Calculated properties

Task: estimate the DFT (PBEsol) result for B on the In site in IGZO (ZnInGaO4) (space group R3m) (ordered host, q = 0, B relaxes off-site to an interstitial-like position next to a vacancy) (remark: its small supercell probably lowers the symmetry).
Answer: B–O distance for the 3 nearest O atoms among the neighbors of B and of its initial site 1.43 angstrom, B–O stretching force constant for the 3 nearest O atoms among the neighbors of B and of its initial site 15.2 eV/Å², B–O distance (4th to 5th nearest O among the neighbors of B and of its initial site) 2.99 angstrom, B–O stretching force constant for the 4th to 5th nearest O among the neighbors of B and of its initial site -0.9 eV/Å², interatomic distance between B and the 6th nearest of the oxygen atoms neighboring it or its starting position 3.00 angstrom and B–O bond-stretching force constant (6th closest O atom among the neighbours of B and of its original site) -0.8 eV/Å²

Q: What does r2SCAN+rVV10 give for methoxo(methyl)bis(methylcyclopentadienyl)hafnium adsorbed on a full inhibitor layer of ethanol (bound by EtOH → C2H5O* + ½ H2; 5.7 per nm²) on bare ruthenium(0001) (cell footprint 1.57 nm²) (remark: not checked against measurements)?
A: The molecular E_ads, negative for exothermic adsorption is -0.59 eV.

Q: What does r2SCAN-D4//PBE0-D3(BJ) give for the gas-phase reaction MoOCl4 + H2 → Mo(O)HCl3 + HCl (remark: not checked against measurements)?
A: The apparent enthalpy barrier of the single step at 298 K, relative to infinitely separated reactants is 128.5 kJ/mol.

Task: estimate the rev-vdW-DF2 result for SiH4 on the bare (010) surface of orthorhombic NiSi (Pnma, b the shortest lattice parameter) (molecular adsorption, coverage 0.89 nm⁻²) (remark: the thin slab distorts; the surface is metastable, as it has a lower form; at best metastable, as a reacted form is lower in r2SCAN+rVV10).
Answer: length of the shortest adsorbate-to-surface Si-Ni bond 2.31 angstrom

Q: What does rev-vdW-DF2//r2SCAN+rVV10 give for the etch step (*Ge)2(*GeH)GeH + HCl(g) → (*Ge)2(*GeH)GeCl + H2(g) (HCl replacing H) on H/Ge(100)-(2×1) with H-Ge-Ge-H dimers (computational cell spanning 1.28 nm² in the surface plane) (remark: r2SCAN+rVV10 missed its lab check on barriers)?
A: The activation energy from the adsorbed state is 1.01 eV, the transition-state energy relative to the separated reactants is 0.81 eV, the reverse activation energy relative to the adsorbed products is 1.61 eV and the maximum energy increase from any state to any later state along the reaction path, counting desorption is 1.01 eV.

Task: estimate the rev-vdW-DF2 result for the reaction TaH2* → TaH* + H* on N-terminated ε-TaN(10-11) (remark: this method puts whole depositions too far uphill).
Answer: ΔE_rxn (species adsorbed separately) 0.02 eV

Q: What does rev-vdW-DF2//r2SCAN+rVV10 give for the reaction [C2H3O2]* + MoO2Cl2 → Cl* + [C2H3O2]MoO2Cl at a full inhibitor layer of acetic acid (bound by AcOH + NH2* → C2H3O2* + NH3; 4.3 per nm²), less one molecule per cell, on amorphous Si3N4 with 4.3 NH2 and 4.3 NH per 100 Å² of surface (cell footprint 1.16 nm²) (remark: not checked against measurements; its edge-sharing tetrahedra may be unusually reactive; one patch of a glass that a learned potential made; the slab has a lower form)?
A: The E(adsorbed products) − E(separated reactants) is 0.09 eV and the reaction energy from the separated reactants to the separated products is 0.20 eV.

Task: estimate the optB88-vdW//rev-vdW-DF2 result for SiI adsorbed on Si-terminated ZrSi2(021) (axes c < a < b) (remark: the same calculation in rev-vdW-DF2 missed its lab check; some starts fell apart, so it may be short-lived).
Answer: formation energy taking SiH4(g), HI(g) and H2(g) as reference states -1.67 eV

Q: What does ωB97M-V without VV10//ωB97X-D3(BJ) give for gaseous GeH2 (name: germylene)?
A: The net dipole moment is 0.32 D.

Task: estimate the DFT (PBEsol) result for D022 Al3Hf (Al3Ti-type structure) (remark: not checked against measurements).
Answer: total Fermi surface area, summed over both spins 20.1 Å⁻², vF (Fermi-surface average) 7.25 ×10⁵ m/s and electronic density of states at the Fermi energy, N(EF) 0.310 states/(eV atom)

Task: estimate the r2SCAN + Landauer transport result for O at the Σ5 (210)[001] symmetric tilt grain boundary in fcc Rh (interstitial, 6.19 solute atoms per nm²) (remark: this method missed its lab check on pure metals' clean boundaries; may not be converged).
Answer: impurity-induced excess boundary resistance (resistance × area) 0.205 fΩ m², AR 0.514 fΩ m², R̄ 54.8 % and ballistic Landauer conductance per unit area 1.066 ×10¹⁵ S/m²

Task: estimate the rev-vdW-DF2 result for Al(CH3)Cp adsorbed on Al/Rh-terminated RhAl(110).
Answer: q_ads (Bader) 0.23 e, work function change upon adsorption at one adsorbate per 1.01 nm² -0.80 eV and harmonic ν_max of the adsorbate 3092 cm-1

Q: What does r2SCAN ΔSCF on r2SCAN+rVV10 geometries give for a Hf atom (bonded to 3 N and 5 C) of intact adsorbed HfCp(NMe2)3 on HfO2(-111) (monoclinic, hydroxylated, 2.3 terminal OH nm⁻² + 2.3 bridging OH nm⁻²) (0.76 nm⁻² coverage) (remark: its lab check passed, but had no case like this; its calibration, in a metal, may not carry over; less sure for a transition metal in a compound)?
A: The BE(Hf 4f7/2) relative to E_vac of the surface prior to adsorption (single-line experimental calibration) is 21.22 eV.

Q: What does ωB97M-V//PBE0-D3(BJ) give for the gas-phase reaction BFCl2 → BCl2 + F (remark: not checked against measurements)?
A: The BDE_298 is 695.8 kJ/mol, the ΔG_rxn at 298 K and 1 bar is 654 kJ/mol, the ΔG_rxn at 500 K and 1 bar is 625 kJ/mol and the ΔG_rxn at 700 K and 1 bar is 595 kJ/mol.

Q: What does B2GP-PLYP-D3(BJ)//ωB97X-D3(BJ) give for gaseous SiClBrI (name: bromochloroiodosilyl radical)?
A: The adiabatic IP is 7.49 eV.

Q: What does r2SCAN with HSE06 band edges give for the Si interstitial in aluminium arsenide (AlAs) (remark: a lower state may be missing; a charge may not be stable; an unsure finite-size correction; the guest may have taken a host atom's site)?
A: The (2+/4+) thermodynamic transition level above the valence band edge is 0.11 eV and the (2+/4+) thermodynamic transition level below the conduction band edge is 1.97 eV.

Q: What does RPBE ΔSCF on r2SCAN+rVV10 geometries give for a C atom (in C4H12N2Si; bonded to 3 H and N; one of 4 alike) of reacted SiH2(NMe2)2 (split into C4H12N2Si (on Al and Ru) and 2 × H (on Ru)) on clean RuAl(110) slab (1.00 nm⁻² coverage) (remark: its lab check passed, but had no case like this; other products may be lower; the hole is probably overscreened in this small cell; a charge-transfer final state, so the main line may lie higher)?
A: The EB(C 1s) (EF = 0, calibrated to one experimental line) is 285.81 eV.

Q: What does optB88-vdW//rev-vdW-DF2 give for the reaction CO* → C* + O* on Al-terminated θ-CuAl2(001) (remark: the same calculation in rev-vdW-DF2 missed its lab check)?
A: The Ea from the adsorbed reactant is 0.37 eV and the ETS relative to the gas-phase reactant is -0.50 eV.

Task: estimate the ωB97M-V//ωB97X-D3(BJ) result for the gas-phase dissociative ionization e⁻ + Ti(OiPr)3 → Ti(OiPr)2 + OiPr⁺ (rearranged) + 2 e⁻ (remark: not checked against measurements).
Answer: Eth (thermochemical, 0 K) 10.22 eV

Q: What does transition-state theory with Eckart tunneling on CCSD(T)//ωB97X-D3(BJ) give for the homogeneous gas-phase silylation step SiH2Cl2 + SiH4 → SiH3SiHCl2 + H2 (remark: not checked against measurements)?
A: The log₁₀ of the rate coefficient in cm³ molecule⁻¹ s⁻¹ at 100 °C in the high-pressure limit is -52.8, the log₁₀ of the rate coefficient in cm³ molecule⁻¹ s⁻¹ at 200 °C in the high-pressure limit is -44.5, the log₁₀ of the rate coefficient in cm³ molecule⁻¹ s⁻¹ at 300 °C in the high-pressure limit is -38.9 and the log₁₀ of the rate coefficient in cm³ molecule⁻¹ s⁻¹ at 400 °C in the high-pressure limit is -35.0.

Q: What does hybrid DFT (HSE06) give for Pd on Ga's site in β-Ga2O3 (space group C2/m) (in its lowest form at each charge) (remark: not checked against measurements)?
A: The lowest principal elastic dipole moment at charge +1 and EF = Ev (positive sign: defect expands the lattice) is 0.0 eV, the intermediate principal value of the elastic dipole tensor (positive = expansive) for charge state +1, Fermi level at the VBM is 2.0 eV and the largest eigenvalue of the defect force-dipole tensor at charge +1, with the Fermi level at the valence band edge (positive when the defect expands the lattice) is 2.4 eV.

Q: What does B3LYP-D4/C-PCM with 12 explicit outer waters give for [Sr(C6H5O7)(H2O)5]⁻(aq) (dodecahedral, singlet, ligand bound by 1 alcohol OH and 2 carboxyl O, protonated at coordinated alcohol O; ligand, in any protonation state: citrate)?
A: The mean bond length from Sr to the ligand's alcohol OH is 2.525 Å, the average distance from strontium to the coordinated carboxyl oxygen is 2.611 angstrom, the mean strontium–oxygen distance for inner-sphere water ligands is 2.655 angstrom, the number of solute–outer water hydrogen bonds with the solute as donor is 8 and the H-bond count with outer waters (solute as acceptor) is 10.

Q: What does LC-ωPBE-D3(BJ)/SMD//B3LYP-D4 give for the aqueous cleavage of the Si-O bond of SiH-O at a corner of the cage Si4O6, whose other corners bear H (a cluster model of hydrogen silsesquioxane) by HF2⁻ (microsolvated by 3 extra waters, 1 mol/L etchant, associative route) (remark: this method missed its lab check)?
A: The Gibbs free energy of association of the separated reactants into the reactant complex at 25 °C is 33.1 kJ/mol, the relative Gibbs energy of the intermediate adduct (25 °C, separated reactants taken as zero) is 7.0 kJ/mol, the Gibbs energy at 25 °C of the second transition state, where the silicon–oxygen bond breaks, referenced to infinitely separated reactants is 16.2 kJ/mol and the ΔGPC relative to isolated reactants (T = 25 °C) is -61.2 kJ/mol.

Task: estimate the CCSD(T)//ωB97X-D3(BJ) result for the gas-phase dissociation LaMeCl2 → LaMeCl + Cl (remark: not checked against measurements).
Answer: bond dissociation energy (BDE) at 0 K 5.26 eV